Simulation summary

Compound, Space group, System, Functional, Remark, Result
iron manganese selenide FeMnSe3, #36, -, HSE06, -, largest atomic spin magnetic moment 3.715 Bohr magnetons
calcium magnesium chromium selenide CaMg2CrSe4, #69, -, r2SCAN, not the ground state, largest atomic spin magnetic moment 3.725 Bohr magnetons
cesium nickel oxide CsNiO2, #63, antiferromagnetic order between adjacent (010) planes, r2SCAN, -, largest atomic spin magnetic moment 0.632 Bohr magnetons; total energy minus that of the run with ferromagnetic starting moments 0.01 meV per Ni atom
C7H7Cl2CuN7, #2, at 3 GPa, r2SCAN, -, largest atomic spin magnetic moment 0.581 Bohr magnetons
Na6CrNi5O12, P-1, -, PBE+U, -, largest atomic spin magnetic moment 2.380 Bohr magnetons
Rb2NiPbO4, P2/m, -, r2SCAN, -, largest atomic spin magnetic moment 1.678 Bohr magnetons
HMnOBr, Cmc21, -, r2SCAN, -, largest atomic spin magnetic moment 4.539 Bohr magnetons
barium manganese osmium oxide BaMnOsO6, #149, ↑↑↓ spin order, B1WC, -, largest atomic spin magnetic moment 2.857 Bohr magnetons
U4Te3O4, I4/mmm, "+4.5% uniaxial strain along [001], other dimensions held", PBEsol, -, largest atomic spin magnetic moment 1.900 Bohr magnetons; strain energy E_s 7.379 meV per atom; longitudinal stress in uniaxial tension (+) or compression (−) 1.869 GPa
Sm2CN2O2, P-3m1, -, r2SCAN, -, largest atomic spin magnetic moment 4.917 Bohr magnetons
rubidium cerium sulfide RbCeS2, #166, shear strain of +4.5% between the [11-20] and [0001] directions, r2SCAN, -, largest atomic spin magnetic moment 0.990 Bohr magnetons; strain energy E_s 4.424 meV per atom; shear stress τ 1.049 GPa
calcium vanadium oxide CaV3O8, #12, -, MS0, -, largest atomic spin magnetic moment 0.920 Bohr magnetons